| Compound | Space group | System | Method | Remark | Result |
|---|---|---|---|---|---|
| tetragonal neptunium gallium germanide (NpGa2Ge) | #123 | - | DFT-r2SCAN | - | site magnetic moment (max.) 3.39 Bohr magnetons; magnetic polarization J 0.00 T; magnitude of the spin polarisation P at the Fermi energy 0.0 %; energy of the lowest non-ferromagnetic order relative to the ferromagnetic state -98 meV per magnetic atom |
| NaLuO2 | I41/amd | - | DFT-HSE06 | - | calculated direct band gap 5.73 eV |
| trigonal La2 O2 Se1 | #164 | - | DFT-r2SCAN | - | net magnetization 0.00 Bohr magnetons per atom |
| RbScO2 | R-3m | - | BEEF-vdW | - | formation enthalpy -2.70 eV per atom |
| tetragonal ScZrNi2Pb2 intermetallic | #122 | - | DFT-r2SCAN | - | mean atomic volume 20.0 Å^3/atom |
| orthorhombic rhodium telluride (Rh2Te) | #63 | (010) face | PET-MAD, on a structure that it relaxed and DFT didn't | - | MLIP adsorption energy E_ads of O at the MLIP-relaxed geometry 2.30 eV; ΔE_ads of OH (ML potential for both geometry optimisation and energy) 1.39 eV; MLP-predicted Ead of O minus that of OH on the MLP-relaxed structure 0.91 eV |
| hexagonal CePa2 intermetallic | #191 | (21-30) face | DFT-PBE | - | vacuum work function 3.35 eV |
| orthorhombic calcium actinium platinum germanide (CaAc2PtGe2) | #62 | (101) face | DFT-r2SCAN | - | surface energy 0.59 J/m2 |
| Ce3Pa17 | P4/mmm | - | DFT-r2SCAN | - | formation enthalpy 0.03 eV per atom |
| Mg10Pd11Au2 | I4/mmm | - | DFT-r2SCAN | - | net magnetization 0.00 Bohr magnetons per atom |
| monoclinic actinium copper selenide (AcCuSe2) | #14 | point defect H_i | the study of a defect (r²SCAN, against HSE06's band edges) | - | defect formation enthalpy at mid-gap EF under the growth conditions most favourable to the defect 0.98 eV; H⁺ interstitial formation energy at the top of the valence band (chemical potential from H2 gas) 0.65 eV |
| sulvanite Cu3NbSe4 | P-43m | - | DFT-r2SCAN | - | formation enthalpy -0.61 eV per atom |
| GdBrCl2 | C2/m | - | r²SCAN+rVV10 | - | formation enthalpy -2.45 eV per atom |
| tetragonal neodymium platinum silicide (NdPt2Si2) | #129 | - | DFT-r2SCAN | 4f moments left out | net magnetization 0.00 Bohr magnetons per atom |
| rhombohedral gold actinium oxide (AuAcO2) | #166 | (01-12) face | r²SCAN+rVV10 | - | valence band maximum below the vacuum level 4.40 eV |
| BeAl2Se4 | I-4 | - | r²SCAN+rVV10 | - | mean atomic volume 22.1 Å^3/atom |